formula  space group  system  functional  remark  result
C₂H₅ adsorbed on Ru(0001) precovered with 1.3 dmpd per nm²  -  1.59 nm² cell, dmpd: 2,4-dimethylpentadienyl  rev-vdW-DF2  -  net Bader charge on the adsorbate -0.32 e; work function change on adsorption -0.18 eV; highest harmonic wavenumber of the adsorbate 3011 cm-1
(100)-oriented Si₀.₅Ge₀.₅ in the 2×1 dimer reconstruction with one chemisorbed Cl at every dimer atom  -  surface Si atom (bonded to Si and 3 Ge, and to N of the adsorbate; 2.8 Å below the adsorbate-free surface's top heavy atom) beside intact adsorbed NH3, surface concentration Γ = 0.82 nm⁻²  r2SCAN+rVV10  one random arrangement of the alloy  bond length Si-Si 2.36 Å; shortest bond length Si-Ge 2.41 Å; longest bond length Si-Ge 2.62 Å; bond length Si-N (to the adsorbate) 2.08 Å
Pca2₁ Hf₀.₅Zr₀.₅O₂  -  (101) film, biaxial strain ε = -2%, one Hf₁₆Zr₁₆O₆₄ quasirandom cell, lowest-lying unconstrained +P to −P path found, 32 f.u.  HSE06 on r2SCAN+rVV10 geometries  -  calculated band gap (at the transition state) 5.8 eV
amorphous InZnO_x (In/Zn = 1/3)  -  O atom (bonded to 1 In and 3 Zn at 1.97 to 2.20 Å), pristine, quenched model 6  HSE06 on r2SCAN geometries  such values missed their lab check; a learned potential made the glass  quadrupole coupling C_Q of ¹⁷O -2.61 MHz
Pca2₁ Hf₀.₇₅Zr₀.₂₅O₂ with 6.25% Ge on the cation sites  -  stress-free, Hf₂₃Zr₇Ge₂O₆₄ SQS supercell, one configuration  r2SCAN+rVV10  not checked against measurements  mean optical permittivity 4.76
BN  No. 216  hafnium on the boron site, net charge +1 e  PBEsol (partly with r2SCAN force constants) + T-matrix  not checked against measurements; the defect's scattering is probably a little low; a charged defect's resonance can depend on the cell's size; from a small supercell, whose images affect the defect strongly  lowest resonant phonon-scattering frequency (sharp or broad, from the scattering phase shifts) 3.5 THz
monoclinic HfO₂  No. 14  niobium on the hafnium site neighboring fluorine on the oxygen site, charge -1, spin 1/2, on the O site with 3 Hf at a mean 2.08 Å, about C1 symmetry, nucleus: Hf with 7 O at 2.01 to 2.29 Å, 4.01 Å from the atom with the most spin  PBEsol on HSE06 geometries  hardly checked against measurements for such a metal; this charge is never the stable one; the isotropic part lacks core polarization  isotropic ¹⁷⁷Hf hyperfine coupling a 7.03 MHz; axial ¹⁷⁷Hf hyperfine coupling b (A∥ = a + 2b) 0.28 MHz
cubic GaAs  -  palladium on the gallium site, charge 0, spin 3/2, about Td symmetry, nucleus: As with 4 Ga at 2.45 to 2.46 Å, 6.18 Å from the atom with the most spin, mean of 12 alike  DFT-HSE06  the ground state is unsure; the isotropic part lacks core polarization; in a test radical the isotropic part was over 25% off the all-electron value  isotropic ⁷⁵As hyperfine coupling a 12.5 MHz; axial ⁷⁵As hyperfine coupling b (A∥ = a + 2b) 3.98 MHz
GaP  No. 216  nickel interstitial at the P-core 90-degree Shockley partial, Burgers vector 1/6⟨112⟩, line along ⟨110⟩, glide plane (111), core structure: glide set, with the double-period reconstruction, one defect per 15.4 Å of line  DFT-r2SCAN  -  distance from Ni to its nearest atom (at the core, charge -2) 2.11 Å; Löwdin charge of Ni (at the core, charge -2) 0.54 e; distance of its best site from the core's centre (charge -2) 0.9 Å; excess Voronoi volume of its best site in the clean core (charge -2) 1.0 %
rock salt AlN with Nd on 4.17% of the cation sites  -  stress-free, one quasi-random Al46Nd2N48 cell  DFT-r2SCAN  the same calculation in r2SCAN+rVV10 missed its lab check  energy relative to the wurtzite phase 442.5 meV per formula unit
Si2H6 adsorbed on Si-terminated C54-TiSi2(111) precovered with 3.9 (Cp) per nm²  -  in-plane cell area 1.82 nm²  rev-vdW-DF2  this method missed its lab check on clean surfaces; the layer has a lower arrangement that the search missed  adsorption energy (negative if bound) -0.35 eV
Ti₅Si₃  No. 193  nitrogen hopping between interstitial positions, parallel to [001], where diffusion is fastest  r2SCAN+rVV10 + harmonic transition-state theory on rescaled r2SCAN geometries and vibrations  not checked against measurements  log10 of the diffusivity in m²/s (100 °C) -49.9; log10 of the diffusivity in m²/s (400 °C) -30.5; log10 of the diffusivity in m²/s (800 °C) -21.4; activation energy of diffusion (Arrhenius slope at 400 °C) 3.23 eV; log10 of the diffusion prefactor D0 in m²/s (400 °C) -6.3
3C-SiC  -  silver on the silicon site, lowest formation energy configuration for each q  DD-r2SCAN  not checked against measurements  lowest principal value of the elastic dipole (positive if it expands the crystal) (charge +1, Fermi level at the valence band top) 6.7 eV; middle principal value of the elastic dipole (positive if it expands the crystal) (charge +1, Fermi level at the valence band top) 14.5 eV; highest principal value of the elastic dipole (positive if it expands the crystal) (charge +1, Fermi level at the valence band top) 14.5 eV
amorphous In-Ga-Zn oxide (In:Ga:Zn = 1:4:1)  -  Ga atom (bonded to 4 O; to 5 O without the defect; 2.38 Å from the defect) at an O vacancy (charge +2; the missing O was bonded to 2 Ga and 1 Zn; nearest metals Ga at 1.6 Å, Ga at 2.4 Å, Zn at 2.7 Å, Ga at 3.0 Å and Ga at 3.5 Å)  LAK on r2SCAN geometries  such values missed their lab check; a learned potential made the glass; includes a lasting rearrangement of the glass  quadrupole coupling C_Q of ⁷¹Ga -11.3 MHz
reaction Ru(acac)2(CO)2* + H* → Ru(acac)(CO)2* + Hacac* on Al-terminated RuAl(100) precovered with 11.2 H per nm²  -  1.61 nm² cell, Hacac: acetylacetone (enol), acac: acetylacetonate  harmonic transition-state theory on RPBE//rev-vdW-DF2  the barrier may be too low, as DFT didn't follow the whole path; DFT didn't follow the whole path; may be too fast, as any rise to the separated fragments isn't counted  log10 of the forward rate constant in s⁻¹ (200 °C, per site at unit coverages) -9.6; log10 of the forward rate constant in s⁻¹ (300 °C, per site at unit coverages) -5.5; log10 of the forward rate constant in s⁻¹ (400 °C, per site at unit coverages) -2.7
amorphous In-Ga-Zn oxide (In:Ga:Zn = 5:1:3)  -  In atom (bonded to 5 O at 2.06 to 2.25 Å), defect-free, quenched sample 6  DFT-r2SCAN  such values missed their lab check, which had only other elements; a learned potential made the glass  quadrupole coupling C_Q of ¹¹⁵In -139 MHz; field-gradient asymmetry η 0.53
excess Ni atom in BPSG with B:P:Si = 3:2:14  -  EF at midgap  DD-PBE0 on r2SCAN geometries  not checked against measurements; the glass is a bond-switching model  most stable charge state 1 e
the reaction Cu(acac)2(g) + H2(g) → Cu(s) + 2 Hacac(g)  -  Hacac: acetylacetone (enol), acac: acetylacetonate  rev-vdW-DF2  this method missed its lab check, putting depositions too far uphill  electronic reaction energy -1.27 eV; reaction free energy with each gas at 1 bar (200 °C) -1.31 eV; reaction free energy with each gas at 1 bar (300 °C) -1.34 eV; reaction free energy with each gas at 1 bar (400 °C) -1.37 eV
*WO₂Cl₂ + *H → *WO₂Cl + *HCl on tetragonal WSi₂(112), Si-terminated, with 7.2 H/nm² preadsorbed  -  in-plane cell area 1.24 nm²  harmonic transition-state theory on RPBE//rev-vdW-DF2  the layer rearranges into a higher form than its reference, and a lower one may exist; may be too fast, as any rise to the separated fragments isn't counted  log10 of the forward rate constant in s⁻¹ (200 °C, per site at unit coverages) -3.5; log10 of the forward rate constant in s⁻¹ (300 °C, per site at unit coverages) -0.5; log10 of the forward rate constant in s⁻¹ (400 °C, per site at unit coverages) 1.6
luzonite Ga₃AlAs₄  -  copper on the gallium site, ordered compound, μi set to the pure elements  DFT-HSE06  not checked against measurements  formation energy with Fermi level in mid gap 1.69 eV; most stable charge with Fermi level in mid gap -2 e; formation energy with Fermi level at valence band top (charge 0) 2.37 eV; formation energy with Fermi level at valence band top (charge -1) 2.65 eV; formation energy with Fermi level at valence band top (charge -2) 3.37 eV
bridged organosilica glass (SiCOH) with 25% CH₂ and 75% O bridges (simulated as Si₃₂C₁₆O₄₈H₃₂)  -  reaction Si-C + H2S → Si-SH + H-C of one molecule with one Si-C bond, cleavage product of one typical scissile bond (1.84 Å), from attack at Si bearing 3 O and 1 C, leaving-group C attached to 2 H and 2 Si at 110°, 110° and 110° to the original bond  r2SCAN+rVV10  the glass is a bond-switching model  Bader charge of the attacked Si 3.12 e; Bader charge of the leaving C -0.73 e; Bader charge of the molecule's S -0.65 e; Bader charge of the transferred H 0.03 e
hafnon (HfSiO₄)  -  titanium on the hafnium site neighboring aluminum on the silicon site, charge +1, spin 1, about C1 symmetry, nucleus: Ti with 8 O at 1.94 to 2.35 Å, part of the defect, 4.49 Å from the atom with the most spin  DFT-HSE06  -  net spin on the atom (in its Voronoi cell) -0.035 electrons; net s spin on the atom (in its PAW sphere) -0.002 electrons; net p spin on the atom (in its PAW sphere) -0.003 electrons; net d spin on the atom (in its PAW sphere) -0.034 electrons
near-interface interstitial H atom in the SiO₂-on-GaN(1-100) stack  -  0.9 Å into the amorphous SiO2 from interface 2, bonded to 1 O at charge +1, bonded to 1 Si at charge -1, Fermi level at the VBM of GaN, against H2 molecules  HISS  one site in one model; not checked against measurements  formation energy (charge +1) -2.87 eV
gaseous Ru(CH3C(O)CHC(CH2)O)(acac)2  -  acac: acetylacetonate  ωB97M-V//ωB97X-D3(BJ)  the singlet is spin-contaminated, so the true gap may be twice this  energy of the singlet relative to the triplet 2.7 kJ/mol